DFT-HSE06 predicts that the (11-20) surface of IrPtTe6 (R-3) (13.1 Å film) has a DOS within ~0.2 eV of E_F of 0.340 states/eV per atom.

DFT-PBEsol predicts that the (001) orthorhombic CrHf2N3 surface (Immm, orthorhombic) (t_film = 13.8 Å) has an electron work function of 3.6 eV.

DFT-PBEsol predicts that a neutral Al vacancy in Ag6InAl (P4/mmm) (32-atom cell) has a DOS within ~0.4 eV of E_F of 0.309 states/eV per atom.

DFT-r2SCAN predicts that neutral antisite In on the Ga sublattice (InGa) (site 2 of 7) in monoclinic ordered In0.125Ga0.875As (Pm, monoclinic) (32-site supercell, all Δμ = 0 relative to the elemental phases) has an E_f of 0.2 eV.

r2SCAN+D3(BJ) gives a 2D sheet of trigonal Zr2HfS6 (P-31m, trigonal) (N = 3 layers) an ionization potential of 6.7 eV.

r2SCAN+rVV10 predicts that the (11-20) rhombohedral Sr2P surface (R-3m, rhombohedral) (t_film = 11.1 Å) has an electron work function of 2.6 eV.

HSE12 predicts that the (10-10) hexagonal SnPd2Ca surface (P63/mmc, hexagonal) (t_film = 11.8 Å) has an electron work function of 3.5 eV.

DFT-PBEsol predicts that the (010) surface of Cs2Cd2SPo2 (C2/m) (9.4 Å film) has an ionization potential of 4.6 eV.